Crystal	Symmetry	Case	Method	⟨d_NN⟩ [Å]	Minimum first-shell distance around Sr [Å]	First-shell Sr bond distance (max.) [Å]
SrCaTiSnO6	I-4	-1.5% (100) biaxial strain, out-of-plane dimension fixed	PBE	2.071	2.563	3.068